Calculations on the band of the rock of CH3 bonded to Si (the higher in wavenumber of 2 such; 2 modes per cell) at the reacting site after the step O-H* + SiMe2(NMe2)2 → O-SiMe2(NMe2)* + HNMe2 on (101) surface of α-cristobalite SiO2 with 4.9 Q³ silanols/nm² (1.6 nm² cell) with r²SCAN+rVV10 (remark: the product may have lower forms) yield a share of the named motion in the band of 70 %.

Calculations on the band of the rock of CH3 bonded to C (mixed with the rock of CH3 bonded to N; C-C stretch of CH3 bonded to C; the highest in wavenumber of 3 such; 4 modes per cell) at the reacting site after the step O-H* + Hf(NEtMe)4 → O-Hf(NEtMe)3* + HNEtMe on OH/H-terminated Si(100)-(2×1) (one of each per dimer, all OH on the same side of the dimer row) (1.2 nm² cell) with r²SCAN+rVV10 (remark: the product may have lower forms) yield a share of the named motion in the band of 38 %.

With r²SCAN+rVV10, we obtain for the band of the scissor of NH2 bonded to Si (mixed with the antisymmetric deformation of CH3 bonded to N; one mode per cell) at the reacting site after the step N-H* + SiMe2(NMe2)2 → N-SiMe(NMe2)2* + CH4 on β-Si3N4(0001) with surface densities of 6.0 nm⁻² for NH2 and 6.0 nm⁻² for NH (1.5 nm² cell) (remark: the product may have lower forms) a share of the named motion in the band of 67 %.

Calculations on the band of the antisymmetric deformation of SiH3 bonded to O (2 modes per cell) at the reacting site after the step O-H* + SiH3(NSi2H6) → O-SiH3* + disilazane on hydroxylated α-Al2O3(0001) surface with 15.3 bridging OH groups per nm² (1.4 nm² cell) with r²SCAN+rVV10 (remark: the product may have lower forms) yield a share of the named motion in the band of 77 %.